Simulation summary

compound & space group & case & theory & result \\
\hline
Pd3Ga2Sn4 intermetallic & P-3m1 & (0001) face, slab: large & RPBE & DFT (RPBE) adsorption energy for C* 4.69 eV; ΔE_CH3* (RPBE) 0.99 eV; ΔE_C* − ΔE_CH3* from RPBE 3.70 eV \\
Pd3BeAl2 intermetallic & Cmmm & (010) face & RPBE & DFT (RPBE) adsorption energy for C* 3.75 eV; ΔE_CH3* (RPBE) 0.91 eV; ΔE_C* − ΔE_CH3* from RPBE 2.84 eV \\
nickel boride Ni21B20 & C2/m & (001) face & RPBE & DFT (RPBE) adsorption energy for C* 2.24 eV \\
NiPt3Al4 intermetallic & R3 & (10-11) face & RPBE & DFT (RPBE) adsorption energy for C* 3.37 eV; DFT (RPBE) adsorption energy for O* -0.30 eV; DFT-RPBE ΔΔE_ads(C − O) 3.67 eV \\
PtInSn intermetallic & P4/nmm & (101) face & RPBE & DFT (RPBE) adsorption energy for C* 4.51 eV; ΔE_CH3* (RPBE) 0.88 eV; ΔE_C* − ΔE_CH3* from RPBE 3.63 eV \\
orthorhombic NiGe(011) surface & - & slab: large & RPBE & DFT (RPBE) adsorption energy for C* 3.23 eV; ΔE_CH3* (RPBE) 0.45 eV; ΔE_C* − ΔE_CH3* from RPBE 2.78 eV \\
C49 HfSi2(021) surface & Cmcm & - & RPBE & DFT (RPBE) adsorption energy for C* 1.71 eV \\
manganese gallium silicide Mn5GaSi & P4/nmm & (001) face, slab: large & RPBE & DFT (RPBE) adsorption energy for C* 2.31 eV; DFT (RPBE) adsorption energy for O* -0.25 eV; DFT-RPBE ΔΔE_ads(C − O) 2.56 eV \\